According to DFT-HSE06, CuAsO₄ (I-4, no. 82) has a calculated largest energy gap near the Fermi level of 2.973 eV and a calculated E_LUMO − E_HOMO of 2.348 eV.

According to DFT-HSE06, Al7P6As (Imm2) has a calculated largest energy gap near the Fermi level of 2.120 eV and a calculated E_LUMO − E_HOMO of 2.120 eV.